Calculated properties

Au₂AgCu₂Zn₂ (space group C2/m, no. 12)
functional: PET-OMAD-S (machine-learned potential)
K0: 133 GPa

PbCd₂SeTe₂ (space group P3m1, no. 156), pressure: 2 GPa
functional: GGA-PBEsol
remark: doubtful
average electron effective mass: 0.60 m_e

Al₂PN (space group Amm2, no. 38)
functional: mTASK
calculated band gap: 1.1 eV

Mn₂CuIn (space group F4̄3m, no. 216)
functional: GGA-PBEsol
ΔEf: 0.2 eV atom⁻¹

TlYbS₂ (space group P6₃/mmc, no. 194), in the CsYbS₂ lattice
functional: r²SCAN
K0: 31 GPa

ScAgSe₂ (space group P4̄2₁m, no. 113), in the TmAgSe₂ lattice
functional: PBEsol+SOC
calculated minimum direct band gap: 0.630 eV

Ag₂Bi₂O₂SSe (space group P4mm, no. 99)
functional: rev-vdW-DF2
average electron effective mass: 0.20 m_e

La3CuZrS7 (space group P63)
functional: r²SCAN
θD^el: 221.6 K

FeIr3Pd3 (space group Cm)
functional: PET-OMat-S (machine-learned potential)
remark: not the ground state
ΔEf: 0.1 eV atom⁻¹

Ti₂Rh₂Co₂ZnAl (space group Imma, no. 74)
functional: r²SCAN
average DOS within approximately ±0.4 eV of the Fermi level: 0.556 states/eV per atom
ΔE relative to the P4̄m2 configuration: -10.21 meV per atom

CdZn₅S₅Se (space group P3m1, no. 156)
functional: r²SCAN
elastic tensor component C33: 143.6 GPa
elastic tensor component C44: 24.73 GPa
VRH Poisson's ratio: 0.317
polycrystalline longitudinal sound velocity: 5.007 km/s
polycrystalline transverse sound velocity: 2.592 km/s
θD^el: 313.6 K

Ir₃NiGa₂ (space group P3̄m1, no. 164)
functional: PET-OMat-S (machine-learned potential)
Voigt–Reuss–Hill shear modulus: 93.11 GPa
Young's modulus E in the Hill approximation: 246.0 GPa
elastic tensor component C11: 373.8 GPa
elastic tensor component C12: 172.9 GPa
elastic tensor component C13: 144.0 GPa
elastic tensor component C33: 392.2 GPa

Ba2AuCuAs2 (space group P-6m2), at 6 GPa
functional: DFT-LDA
calculated band gap: 0.0 eV

ordered Cd₀.₅Zn₀.₅S₀.₅Se₀.₅ (space group P2/m, no. 10)
functional: r²SCAN
cell parameter a: 6.622 Å
b lattice parameter: 3.820 Å
cell parameter along the c axis: 6.625 Å
D_calc: 6.072 g cm⁻³
average distance from each atom to its closest neighbor: 2.681 Å
lattice parameter β (conventional cell): 109.5 deg

W₃RuS₄ (space group P1̄, no. 2)
functional: r²SCAN+rVV10
calculated band gap: 0.0 eV

Nb₈Au (space group I4/mmm, no. 139), biaxial ε∥ = -1%, (001) plane
functional: PET-OMAD-S (machine-learned potential)
strain-induced change in total energy: 2.029 meV per atom
mean in-plane normal stress in the tension-positive convention: -1.884 GPa